Computed values

Task: estimate the r2SCAN+rVV10 result for a C atom (bonded to 3 H and O) of intact adsorbed SiMe3(OMe) on pristine (-111) facet of m-HfO2 (adsorbed at a surface density of 0.76 × 10¹⁴ per cm²).
Answer: bonded C–H distance 1.09 Å, bonded C–O distance 1.45 Å and vertical position with respect to the top non-H surface atom prior to adsorption 1.8 Å

Task: estimate the r2SCAN+rVV10 result for a C atom (in a molecule with no bond to the surface; bonded to 2 H and 2 C; one of 2 alike) of intact adsorbed BuNH2 on OH- and H-passivated Si(100)-2×1 (one of each per dimer, OH lining one side of the row and H the other) (adsorbed at a surface density of 0.85 × 10¹⁴ per cm²) (remark: the surface is metastable, as it has a lower form).
Answer: bonded C–H distance 1.10 Å, bond distance R(C–C) 1.52 Å and vertical position with respect to the top non-H surface atom prior to adsorption 2.4 Å

Q: What does r2SCAN+rVV10 give for a C atom (bonded to H and 2 C; C-C 1.40 to 1.46 Å) of intact adsorbed Pt(MeCp)Me3 on structurally distorted (100)-oriented cubic TaN with a bare surface (adsorbed at a surface density of 0.65 × 10¹⁴ per cm²) (remark: the thin slab distorts; the surface is metastable, as it has a lower form; partly dissociated, with a bond stretched by over 18%)?
A: The bonded C–H distance is 1.08 Å and the vertical position with respect to the top non-H surface atom prior to adsorption is 2.5 Å.

Task: estimate the r2SCAN+rVV10 result for a C atom (in C9H17HfN2; bonded to H, 2 C and Hf; one of 5 alike) of reacted HfCp(NMe2)3 (split into C9H17HfN2 (on Ge) and C2H6N (on Si)) on bare Si0.5Ge0.5(100), with buckled dimers (p(2×2)) (coverage 0.82 per nm²) (remark: one random arrangement of the alloy; other products may be lower).
Answer: bonded C–H distance 1.08 Å, d_min(C–C) 1.41 Å, longest C–C bond 1.42 Å, bonded C–Hf distance 2.48 Å and vertical position with respect to the top non-H surface atom prior to adsorption 1.7 Å

Q: What does r2SCAN+rVV10 give for a C atom (in C3H7AlO; bonded to H, O and 2 C) of the adsorbed product of the step O-H* + O-AlMe(OiPr)* → (O)2Al(OiPr)* + CH4 (earlier: AlMe2(OiPr) monomer binds at O-H and loses Me as CH4) on hydroxylated h-La2O3(0001) with 10.0 OH nm⁻² (adsorbed at a surface density of 0.83 × 10¹⁴ per cm²) (remark: one of several forms of this termination; the surface is metastable, as it has a lower form; the product may have lower forms)?
A: The bonded C–H distance is 1.10 Å, the bonded C–O distance is 1.41 Å, the d_min(C–C) is 1.52 Å, the longest C–C bond is 1.53 Å and the vertical position with respect to the top non-H surface atom prior to adsorption is 2.5 Å.

Task: estimate the r2SCAN+rVV10 result for a C atom (in C5H5; bonded to H and 2 C, and to Al of the surface) of the adsorbed product of the step CoCp2 → Co(C5H5)* + C5H5* on uncovered (111) face of aluminum (adsorbed at a surface density of 0.91 × 10¹⁴ per cm²) (remark: the product may have lower forms).
Answer: bonded C–H distance 1.08 Å, d_min(C–C) 1.43 Å, longest C–C bond 1.44 Å, carbon–aluminum bond distance to the surface 2.31 Å and vertical position with respect to the top non-H surface atom prior to adsorption 2.6 Å

Q: What does r2SCAN+rVV10 give for a C atom (in C7H18NSi, which has no bond to the surface; bonded to 3 H and Si; C-Si 1.85 Å; one of 2 alike) of reacted trimethyl(pyrrolidino)silane (turned into C7H18NSi (with H from the slab, with no bond to the surface)) on hydroxylated anatase TiO2(001) surface (4.7 terminal OH/nm²) (adsorbed at a surface density of 0.78 × 10¹⁴ per cm²) (remark: the real surface's full reconstruction is left out; other products may be lower)?
A: The bonded C–H distance is 1.09 Å and the vertical position with respect to the top non-H surface atom prior to adsorption is 2.8 Å.

Q: What does r2SCAN+rVV10 give for a C atom (in C12H33HfN4; bonded to 2 H, N and C; C-N 1.49 Å, C-C 1.52 Å; one of 2 alike) of reacted Hf(NEtMe)4 (turned into C12H33HfN4 (with H from the slab, on O)) on surface-hydroxylated bixbyite-structured In2O3(111) bearing 3.4 bridge-bonded OH per nm² (adsorbed at a surface density of 0.56 × 10¹⁴ per cm²) (remark: other products may be lower)?
A: The bonded C–H distance is 1.09 Å and the vertical position with respect to the top non-H surface atom prior to adsorption is 2.2 Å.

Task: estimate the r2SCAN+rVV10 result for a C atom (bonded to H, 2 C and Hf; one of 5 alike) of intact adsorbed HfCp(NMe2)3 on clean InP(110) surface (adsorbed at a surface density of 0.68 × 10¹⁴ per cm²).
Answer: bonded C–H distance 1.08 Å, d_min(C–C) 1.41 Å, longest C–C bond 1.42 Å, bonded C–Hf distance 2.51 Å and vertical position with respect to the top non-H surface atom prior to adsorption 4.6 Å

Task: estimate the r2SCAN+rVV10 result for a C atom (bonded to 2 H, O and C) of intact adsorbed EtOH on bare zinc-blende ZnS(110) (coverage 0.82 per nm²).
Answer: bonded C–H distance 1.09 Å, bonded C–O distance 1.45 Å, bond distance R(C–C) 1.51 Å and vertical position with respect to the top non-H surface atom prior to adsorption 2.3 Å

Q: What does r2SCAN+rVV10 give for a C atom (in C2H5; bonded to 2 H and C, and to Ti of the surface) of the adsorbed product of the step ZnEt2 → ZnEt* + Et* on clean TiN(100) surface (adsorbed at a surface density of 0.86 × 10¹⁴ per cm²) (remark: the product may have lower forms)?
A: The bonded C–H distance is 1.10 Å, the bond distance R(C–C) is 1.52 Å, the carbon–titanium bond distance to the surface is 2.17 Å and the vertical position with respect to the top non-H surface atom prior to adsorption is 2.3 Å.

Q: What does r2SCAN+rVV10 give for a C atom (in C6H14N; bonded to H, N and 2 C; one of 2 alike) of the adsorbed product of the step SiH3(NiPr2) → SiH3* + NiPr2* on bare W(110) (coverage 0.88 per nm²) (remark: the product may have lower forms)?
A: The bonded C–H distance is 1.12 Å, the bonded C–N distance is 1.50 Å, the d_min(C–C) is 1.52 Å, the longest C–C bond is 1.53 Å and the vertical position with respect to the top non-H surface atom prior to adsorption is 2.7 Å.